Calculated properties

We ran PBE0 on Ca on Ga's site next to Mg on Ga's site in beta-Ga2O3 in C2/m and found that its transition level above valence band (0/-1) is 1.42 eV and its transition level above valence band (-1/-2) is 1.54 eV.
We ran r2SCAN meta-GGA on SrNi2As2 in I4/mmm and found that its formation energy is -0.73 eV/atom.
When La_Hf-Cu_i in monoclinic HfO2 is calculated with HSE06 hybrid DFT (remark: the host may rearrange around La_Hf(+2)), the binding energy (positive if they attract) (Fermi level at the host's own trapped hole's level) is -0.01 eV.
When In_Cd in MgCd7O8 in No. 156 (on the 1b lattice site, (x, y, z) = (1/3, 2/3, 0.49)) is calculated with HSE06 hybrid DFT, the transition level above valence band (+1/0) is 1.44 eV and the transition level below conduction band (+1/0) is 0.02 eV.
We ran r2SCAN meta-GGA on the (111) face of MgCu2-type LaAl2 (Al-terminated, with La beneath and, on the other side, La-terminated, with 3 Al beneath) and found that its mean surface energy is 1.24 J/m² and its mean tensile surface stress averaged over directions is 2.3 N/m.
When V_Ca^{×} in CaAl2SiO6 in No. 9 (Ca-rich conditions) is calculated with r2SCAN meta-GGA, the unrelaxed formation energy is 11.19 eV and the change of net moment is 2 μB.
We ran r2SCAN meta-GGA on F_O-Y_Ti in anatase TiO2 and found that its transition level above valence band (+1/0) is 0.16 eV.
When the (011) face of NaLuP2S6 in No. 2 (S-terminated, with Na beneath) is calculated with r2SCAN meta-GGA, the outer atoms move out from slab middle (S) is -0.11 Å.
We ran r2SCAN with HSE06 band edges on Eu_Ag in alpha-AgSbS2 in No. 15 (4e site, x = 0, y = 0.49, z = 0.25, in the growth limit that most favours the defect) (remark: further charges may be stable) and found that its formation energy with Fermi level at valence band top (charge +1) is -0.25 eV and its formation energy with Fermi level at valence band top (charge 0) is 1.47 eV.
When the (001) surface of Co6GaAl5 in Cmmm (ending in 3 Co over 3 Al) is calculated with r2SCAN meta-GGA, the work function is 4.37 eV.
We ran r2SCAN+U+rVV10 on Ti3SeBr7 in No. 143 and found that its exfoliation energy is 13.9 meV/Å², its exfoliation energy is 61 meV/atom, its layer step in vacuum level is 0.30 eV, its layer net moment is 3 μB per formula unit and its layer thickness between outermost nuclei is 3.08 Å.
We ran HSE06 hybrid DFT on the (31-42) face of CoSc7Cl12 in No. 148 (Sc-terminated, with CoSc5Cl12 beneath, from the bulk band edges) and found that its ionization potential is 3.70 eV.
When V_O in hexagonal perovskite Ba5Ta4O15 (6i site at (0.16, 0.84, 0.39)) is calculated with r2SCAN with HSE06 band edges (remark: further charges may be stable), the zero phonon line (hole capture at charge +1) is 3.64 eV, the relaxation energy (hole capture at charge +1) is 1.27 eV, the mean phonon energy (hole capture at charge +1) is 58 meV, the lower bound on the Huang Rhys factor (hole capture at charge +1) is 21.9, the classical barrier to nonradiative capture (hole capture at charge +1) is 1.11 eV and the emission peak if radiative (hole capture at charge +1) is 2.37 eV.
We ran r2SCAN meta-GGA on V_N^{×} in Ca2NiN2 in No. 139 (N-rich conditions) and found that its formation energy is 2.73 eV.
When Sr_Bi in Sr2Bi2O5 in No. 11 (2e site, x = 0.62, y = 0.25, z = 0.04, in the growth limit that most favours the defect) is calculated with r2SCAN with HSE06 band edges, the formation energy with Fermi level in mid gap is 1.47 eV.
We ran r2SCAN+rVV10 on HgGa4As4Se in No. 160 and found that its nearest neighbours (Ga–Se) is 2.40 Å, its nearest neighbours (Ga–As) is 2.45 Å and its nearest neighbours (Hg–As) is 2.53 Å.